compound; symmetry; case; method; remark; result
Nb2OF8; #13; F vacancy (VF), site 4g at 0.46 0.1 0.08, in the growth that favours it most; r2SCAN+rVV10 with HSE06 band edges; -; formation energy with Fermi level at valence band top (charge 0) 0.81 eV
C16H17N3O4; #2; Cl at the O position (ClO), site 2i at 0.47 0.39 0.68, in equilibrium with the phases into which the crystal would decompose; r2SCAN+rVV10 with HSE06 band edges; further charges may be stable; formation energy with Fermi level at valence band top (charge +1) 0.19 eV